First-principles data

Calculations on a K-for-Rb substitution in rubidium tetrabromoaurate (RbAuBr$_4$) (P2$_1$/c, no. 14) (host decomposition products as atomic reservoirs) with r²SCAN+rVV10 with HSE06 band edges yield a defect formation energy at mid-gap of 0.02 eV.
Calculations on a F-for-Se substitution in AgAlSe$_4$Zn$_2$ (I$\bar{4}$2m, no. 121) (growth conditions most conducive to defect formation) with r²SCAN with HSE06 band edges yield a defect formation energy at mid-gap of 1.84 eV.
With r²SCAN with HSE06 band edges, we obtain for an Al-for-Zn substitution in N$_2$WZn (P6$_3$/mmc, no. 194) (host decomposition products as atomic reservoirs) (remark: further charges may be stable) a defect formation energy at mid-gap of 0.89 eV.
Calculations on an O-for-As substitution in AsIrSb (P2$_1$/c, no. 14) (growth conditions most conducive to defect formation) with r²SCAN with HSE06 band edges yield a defect formation energy at mid-gap of 2.26 eV.
Calculations on the Cs vacancy in CdCsHoTe$_3$ (Cmcm, no. 63) (growth conditions most conducive to defect formation) with r²SCAN+rVV10 with HSE06 band edges yield a defect formation energy at mid-gap of 0.14 eV.
Calculations on a F-for-Te substitution in Ga$_4$HgSb$_4$Te (R3m, no. 160) (growth conditions most conducive to defect formation) with r²SCAN+rVV10 with HSE06 band edges yield a defect formation energy at mid-gap of 0.90 eV.
With r²SCAN with HSE06 band edges, we obtain for a Li-for-Sr substitution in strontium dialuminate (SrAl$_4$O$_7$) (C2/c, no. 15) (growth conditions most conducive to defect formation) (remark: further charges may be stable) a defect formation energy at mid-gap of 1.54 eV.
Calculations on Li on Cd's site in CdZn4Se5 (I-4m2) (in the growth that favours it most) with r²SCAN with HSE06 band edges (remark: further charges may be stable) yield a defect formation energy at mid-gap of -0.08 eV.
With r²SCAN+rVV10 with HSE06 band edges, we obtain for H vacancy in C16H10Cl4O6Zn (P-1) (site 2i at 0.5 0.63 0.51, in equilibrium with the phases into which the crystal would decompose) a defect formation energy at mid-gap of 1.18 eV.
Calculations on the Cu vacancy in sinnerite (As$_4$Cu$_6$S$_9$) (at (0, 0, 0) on Wyckoff site 1a, growth optimized to form this defect) with r²SCAN with HSE06 band edges yield a defect formation energy at mid-gap of -0.01 eV.
Calculations on K on Ba's site in BaGeSi3O9 (P-6c2) (in the growth that favours it most) with r²SCAN with HSE06 band edges (remark: further charges may be stable) yield a defect formation energy at mid-gap of -0.02 eV.
Calculations on the Zn vacancy in cubic spinel zinc gallate (growth conditions most conducive to defect formation) with r²SCAN with HSE06 band edges yield a defect formation energy at mid-gap of 3.54 eV.